Compound, System, Method, Remark, Shortest adsorbate–surface O–Ti distance [Å], Largest adsorption-induced change in O-H bond length [Å]
OH adsorbed on bare C54-TiSi2(001), "coverage 0.64 per nm², intact", r²SCAN+rVV10, "the thin slab distorts; the surface is metastable, as it has a lower form", 1.82, -0.015